DFT results

Calculations on gaseous ZnEt(OtBu)⁻ (doublet, anion of: (tert-butoxo)(ethyl)zinc) with ωB97X-D3(BJ) (remark: the ion is at best metastable) yield a q_Hirshfeld(Zn) of 0.05 e, a q_Hirshfeld(Et) of -0.43 e, a sum of Hirshfeld atomic charges over the tert-butoxido ligand of -0.62 e, a Hirshfeld atomic spin population of zinc of 0.68, a Hirshfeld spin population of the C2H5 ligand of 0.15 and a Hirshfeld α − β electron population of the tBuO ligand of 0.17. Calculations on gaseous Zn(vinyl)2⁺ (doublet, cation of: divinylzinc) with ωB97X-D3(BJ) yield a q_Hirshfeld(Zn) of 0.64 e, a least positive Hirshfeld charge on one vinyl ligand of -0.06 e, a most positive Hirshfeld charge on one vinyl ligand of 0.42 e, a Hirshfeld atomic spin population of zinc of 0.07, a lowest Hirshfeld spin population on one vinyl ligand of 0.06 and a highest Hirshfeld spin population on one vinyl ligand of 0.87. Calculations on gaseous ZnH(SiMe3)⁺ (doublet, cation of: hydrido(trimethylsilyl)zinc) with ωB97X-D3(BJ) yield a q_Hirshfeld(Zn) of 0.53 e, a Hirshfeld atomic charge of the terminal H on the Zn centre of -0.06 e, a Hirshfeld charge on the trimethylsilyl ligand of 0.52 e, a Hirshfeld atomic spin population of zinc of 0.31, a Hirshfeld spin population ρ_spin of the single-atom H substituent on the central Zn of 0.17 and a Hirshfeld spin population on the trimethylsilyl ligand of 0.53. With ωB97X-D3(BJ), we obtain for gaseous ZnCpEt⁻ (doublet, rearranged, anion of: (cyclopentadienyl)(ethyl)zinc) (remark: the ion is at best metastable) a q_Hirshfeld(Zn) of 0.07 e and a Hirshfeld atomic spin population of zinc of 0.69. With ωB97X-D3(BJ), we obtain for gaseous ZnEt2(py)⁻ (doublet, anion of: diethyl(pyridine)zinc) a q_Hirshfeld(Zn) of 0.42 e, a Hirshfeld charge on each ethyl group of -0.39 e, a Hirshfeld charge on the pyridine ligand of -0.62 e, a Hirshfeld atomic spin population of zinc of 0.02, a Hirshfeld spin population on each ethyl ligand of 0 and a Hirshfeld spin population on the pyridine ligand of 0.98. With ωB97X-D3(BJ), we obtain for gaseous ZnMe2(thf) (name: dimethyl(tetrahydrofuran)zinc) a q_Hirshfeld(Zn) of 0.43 e, a Hirshfeld fragment charge per coordinated methyl group of -0.28 e and a Hirshfeld charge on the tetrahydrofuran ligand of 0.12 e. With ωB97X-D3(BJ), we obtain for gaseous ZnHBr⁻ (doublet, anion of: bromohydridozinc) a q_Hirshfeld(Zn) of -0.18 e, a q_Hirshfeld(H) of -0.26 e, a q_Hirshfeld(Br) of -0.57 e, a Hirshfeld atomic spin population of zinc of 0.79, a Hirshfeld atomic spin population of hydrogen of 0.12 and a Hirshfeld atomic spin population of bromine of 0.09. With ωB97X-D3(BJ), we obtain for gaseous ZnEt(OtBu) (name: (tert-butoxo)(ethyl)zinc) a q_Hirshfeld(Zn) of 0.53 e, a q_Hirshfeld(Et) of -0.20 e and a sum of Hirshfeld atomic charges over the tert-butoxido ligand of -0.33 e. Calculations on gaseous ZnMe(OtBu) (name: (tert-butoxo)(methyl)zinc) with ωB97X-D3(BJ) yield a q_Hirshfeld(Zn) of 0.53 e, a Hirshfeld charge of the methyl ligand of -0.20 e and a sum of Hirshfeld atomic charges over the tert-butoxido ligand of -0.33 e. Calculations on gaseous ZnH(vinyl)⁻ (doublet, anion of: hydrido(vinyl)zinc) with ωB97X-D3(BJ) (remark: more diffuse functions might bind the anion more; the ion is at best metastable) yield a q_Hirshfeld(Zn) of -0.21 e, a Hirshfeld atomic charge of the terminal H on the Zn centre of -0.26 e, a sum of Hirshfeld atomic charges over the vinyl group of -0.53 e, a Hirshfeld atomic spin population of zinc of 0.77, a Hirshfeld spin population ρ_spin of the single-atom H substituent on the central Zn of 0.06 and a Hirshfeld spin density on the vinyl ligand of 0.17. With ωB97X-D3(BJ), we obtain for gaseous Zn(OSiMe3)2 (name: bis(trimethylsiloxo)zinc) a q_Hirshfeld(Zn) of 0.68 e and a Hirshfeld charge on each trimethylsiloxo ligand of -0.34 e. With ωB97X-D3(BJ), we obtain for gaseous Zn(EtCp)2⁻ (doublet, rearranged, anion of: bis(ethylcyclopentadienyl)zinc) a q_Hirshfeld(Zn) of 0.26 e and a Hirshfeld atomic spin population of zinc of 0.68. With ωB97X-D3(BJ), we obtain for gaseous ZnCl(OiPr)⁻ (doublet, anion of: chloro(isopropoxo)zinc) a q_Hirshfeld(Zn) of 0.06 e, a q_Hirshfeld(Cl) of -0.50 e, a net Hirshfeld charge on the OiPr ligand of -0.56 e, a Hirshfeld atomic spin population of zinc of 0.84, a Hirshfeld atomic spin population of chlorine of 0.09 and a Hirshfeld spin population (N_α − N_β) of the iPrO moiety of 0.07. With ωB97X-D3(BJ), we obtain for gaseous ZnCl(O2CH) (name: chloro(formato)zinc) a q_Hirshfeld(Zn) of 0.62 e, a q_Hirshfeld(Cl) of -0.30 e and a Hirshfeld charge on the formato ligand of -0.32 e. Calculations on gaseous ZnCl(NEtMe)⁺ (doublet, cation of: chloro(ethylmethylamido)zinc) with ωB97X-D3(BJ) yield a q_Hirshfeld(Zn) of 0.66 e, a q_Hirshfeld(Cl) of -0.20 e, a net Hirshfeld charge on the ethylmethylamide ligand of 0.54 e, a Hirshfeld atomic spin population of zinc of 0.04, a Hirshfeld atomic spin population of chlorine of 0.00 and a spin population on the NMeEt fragment from Hirshfeld analysis of 0.96. Calculations on gaseous ZnFCl⁻ (doublet, anion of: chlorofluorozinc) with ωB97X-D3(BJ) yield a q_Hirshfeld(Zn) of 0.02 e, a q_Hirshfeld(F) of -0.49 e, a q_Hirshfeld(Cl) of -0.52 e, a Hirshfeld atomic spin population of zinc of 0.83, a Hirshfeld atomic spin population of fluorine of 0.07 and a Hirshfeld atomic spin population of chlorine of 0.10. With ωB97X-D3(BJ), we obtain for gaseous Zn(OtBu)⁻ (singlet, anion of: (tert-butoxo)zinc) a q_Hirshfeld(Zn) of -0.35 e and a sum of Hirshfeld atomic charges over the tert-butoxido ligand of -0.66 e. Calculations on gaseous ZnCl(hfac)⁺ (doublet, cation of: chloro(hexafluoroacetylacetonato)zinc) with ωB97X-D3(BJ) yield a q_Hirshfeld(Zn) of 0.65 e, a q_Hirshfeld(Cl) of -0.20 e, a Hirshfeld charge on the hexafluoroacetylacetonato ligand of 0.55 e, a Hirshfeld atomic spin population of zinc of 0.01, a Hirshfeld atomic spin population of chlorine of 0.00 and a Hirshfeld spin population on the hexafluoroacetylacetonato ligand of 0.99. Calculations on gaseous ZnMeBr⁺ (doublet, cation of: bromo(methyl)zinc) with ωB97X-D3(BJ) yield a q_Hirshfeld(Zn) of 0.71 e, a Hirshfeld charge of the methyl ligand of 0.35 e, a q_Hirshfeld(Br) of -0.06 e, a Hirshfeld atomic spin population of zinc of 0.17, a Hirshfeld spin population ρ_s(CH₃) of 0.71 and a Hirshfeld atomic spin population of bromine of 0.11. Calculations on gaseous ZnFI⁻ (doublet, anion of: fluoroiodozinc) with ωB97X-D3(BJ) yield a q_Hirshfeld(Zn) of 0.02 e, a q_Hirshfeld(F) of -0.49 e, a q_Hirshfeld(I) of -0.53 e, a Hirshfeld atomic spin population of zinc of 0.78, a Hirshfeld atomic spin population of fluorine of 0.06 and a Hirshfeld atomic spin population of iodine of 0.15. With ωB97X-D3(BJ), we obtain for gaseous Zn(OH)⁺ (singlet, cation of: hydroxozinc) a q_Hirshfeld(Zn) of 1.11 e and a hydroxo ligand Hirshfeld charge q(OH) of -0.11 e. With ωB97X-D3(BJ), we obtain for gaseous ZnMe(NC4H8)⁺ (doublet, cation of: methyl(pyrrolidino)zinc) a q_Hirshfeld(Zn) of 0.63 e, a Hirshfeld charge of the methyl ligand of -0.09 e, a Hirshfeld charge on the pyrrolidino ligand of 0.46 e, a Hirshfeld atomic spin population of zinc of 0.04, a Hirshfeld spin population ρ_s(CH₃) of -0.01 and a Hirshfeld spin population on the pyrrolidino ligand of 0.97. With ωB97X-D3(BJ), we obtain for gaseous Zn(NEt2) (name: (diethylamido)zinc) a q_Hirshfeld(Zn) of 0.25 e, a total Hirshfeld charge of the N(C2H5)2 fragment of -0.25 e, a Hirshfeld atomic spin population of zinc of 0.84 and an integrated Hirshfeld spin density on the diethylamido ligand of 0.15. With ωB97X-D3(BJ), we obtain for gaseous ZnHMe (name: hydrido(methyl)zinc) a q_Hirshfeld(Zn) of 0.42 e, a Hirshfeld atomic charge of the terminal H on the Zn centre of -0.18 e and a Hirshfeld charge of the methyl ligand of -0.24 e. With ωB97X-D3(BJ), we obtain for gaseous ZnClI⁺ (doublet, cation of: chloroiodozinc) a q_Hirshfeld(Zn) of 0.63 e, a q_Hirshfeld(Cl) of -0.16 e, a q_Hirshfeld(I) of 0.53 e, a Hirshfeld atomic spin population of zinc of 0.03, a Hirshfeld atomic spin population of chlorine of 0.01 and a Hirshfeld atomic spin population of iodine of 0.97. Calculations on gaseous ZnClBr (name: bromochlorozinc) with ωB97X-D3(BJ) yield a q_Hirshfeld(Zn) of 0.53 e, a q_Hirshfeld(Cl) of -0.28 e and a q_Hirshfeld(Br) of -0.25 e. Calculations on gaseous Zn(allyl) (name: (allyl)zinc) with ωB97X-D3(BJ) yield a q_Hirshfeld(Zn) of 0.22 e, a Hirshfeld charge on the C3H5 (allyl) ligand of -0.22 e, a Hirshfeld atomic spin population of zinc of 0.69 and a Hirshfeld spin population on the allyl ligand of 0.31. With ωB97X-D3(BJ), we obtain for gaseous ZnEt(NHtBu)⁻ (doublet, anion of: (tert-butylamido)(ethyl)zinc) (remark: the ion is at best metastable) a q_Hirshfeld(Zn) of -0.01 e, a q_Hirshfeld(Et) of -0.47 e, a Hirshfeld charge on the tert-butylamido ligand of -0.51 e, a Hirshfeld atomic spin population of zinc of 0.70, a Hirshfeld spin population of the C2H5 ligand of 0.19 and a Hirshfeld spin population on the tert-butylamido ligand of 0.11. Calculations on gaseous ZnMe(tBu)⁻ (doublet, anion of: (tert-butyl)(methyl)zinc) with ωB97X-D3(BJ) (remark: more diffuse functions might bind the anion more; the ion is at best metastable) yield a q_Hirshfeld(Zn) of 0.00 e, a Hirshfeld charge of the methyl ligand of -0.44 e, a tBu group charge (Hirshfeld) of -0.55 e, a Hirshfeld atomic spin population of zinc of 0.66, a Hirshfeld spin population ρ_s(CH₃) of 0.15 and a Hirshfeld spin population on the tert-butyl ligand of 0.20. Calculations on gaseous ZnCl(dmae)⁻ (doublet, anion of: chloro(2-dimethylaminoethoxo)zinc) with ωB97X-D3(BJ) yield a q_Hirshfeld(Zn) of 0.07 e, a q_Hirshfeld(Cl) of -0.51 e, a Hirshfeld charge on the 2-dimethylaminoethoxo ligand of -0.57 e, a Hirshfeld atomic spin population of zinc of 0.77, a Hirshfeld atomic spin population of chlorine of 0.08 and a Hirshfeld spin population on the 2-dimethylaminoethoxo ligand of 0.15. Calculations on gaseous ZnMe(OH)⁺ (doublet, cation of: hydroxo(methyl)zinc) with ωB97X-D3(BJ) yield a q_Hirshfeld(Zn) of 0.81 e, a Hirshfeld charge of the methyl ligand of 0.35 e, a hydroxo ligand Hirshfeld charge q(OH) of -0.16 e, a Hirshfeld atomic spin population of zinc of 0.17, a Hirshfeld spin population ρ_s(CH₃) of 0.70 and an integrated spin density on the OH ligand (Hirshfeld partitioning) of 0.13. Calculations on gaseous ZnEt(iBu) (name: ethyl(isobutyl)zinc) with ωB97X-D3(BJ) yield a q_Hirshfeld(Zn) of 0.47 e, a q_Hirshfeld(Et) of -0.25 e and a Hirshfeld charge on the isobutyl ligand of -0.22 e.